Ti3W2 in R-3m; r2SCAN+rVV10 (remark: doubtful: it includes the strain energy of another functional's geometry); ΔE_f 0.00 eV/atom
HZnOF in Pmn21; DFT-LDA (remark: doubtful: it includes the strain energy of another functional's geometry); ΔE_f -1.93 eV/atom
W-Ag-Co-Cu compound WAgCoCu in F-43m; DFT (PBEsol); ΔE_f 0.59 eV/atom
AlAsGaP in Cm; MACE-MPA-0 (machine-learned potential); ΔE_f -0.47 eV/atom
iron boride (Fe2B3) in Cmcm; DFT (PBEsol); ΔE_f -0.27 eV/atom
Y3PdCd2 in P4/mmm; MS2 (remark: doubtful: it includes the strain energy of another functional's geometry); ΔE_f -0.54 eV/atom
CdIr4Mg6Si4Zn in Cm; r2SCAN meta-GGA; ΔE_f -0.60 eV/atom
Pt-Ag-Sn compound Pt4Ag3Sn in I4/mmm; SG4; ΔE_f -0.16 eV/atom
tungsten hafnium oxide (WHfO4) in P2_13; AM05 (remark: doubtful: it includes the strain energy of another functional's geometry); ΔE_f -2.18 eV/atom
scandium indium oxide (ScInO3) in Pmn2_1; MACE-MPA-0+D3(BJ) (machine-learned potential); ΔE_f -2.61 eV/atom
strontium calcium titanium oxide (SrCaTi2O6) in Pmn2_1; DFT (PBEsol); ΔE_f -3.27 eV/atom
aluminum niobium oxide (AlNbO4) in P2_12_12; SevenNet-l3i5 (machine-learned potential); ΔE_f -2.66 eV/atom
AsSeU in P4/nmm; mBEEF; ΔE_f -0.86 eV/atom
nickel nitride (Ni2N) in P4_2/mnm; MACE-MPA-0 (machine-learned potential); ΔE_f 0.11 eV/atom
barium iron manganese phosphide (BaFeMnP2) in I-4m2; r2SCAN meta-GGA (remark: doubtful); ΔE_f -0.87 eV/atom
Ca2VO4 in I4/mmm; DFT (PBEsol); ΔE_f -2.90 eV/atom
CoNi2Cu3Sn6 in P3m1; MACE-MPA-0 (machine-learned potential); ΔE_f -0.10 eV/atom
CdHgSe2Te2Zn2 in P1; r2SCAN meta-GGA; ΔE_f -0.56 eV/atom
cobalt iridium germanide (CoIr2Ge4) in C2/m; r2SCAN meta-GGA; ΔE_f -0.21 eV/atom
rubidium zinc mercury fluoride (Rb2ZnHgF6) in Fm-3m; DFT-LDA; ΔE_f -2.46 eV/atom
C2N2Te4 in P2_1/c; PET-MAD-S 1.6+D3(BJ) (machine-learned potential); ΔE_f 0.44 eV/atom
Co-Ni compound CoNi in P-3m1; DFT (PBEsol); ΔE_f -0.01 eV/atom
Ru-Mn-Al compound RuMn2Al3 in P4/mmm; optPBE-vdW; ΔE_f -0.38 eV/atom
HfPt3Se5Te3 in P3m1; SCAN+rVV10 (remark: doubtful: it includes the strain energy of another functional's geometry); ΔE_f -0.57 eV/atom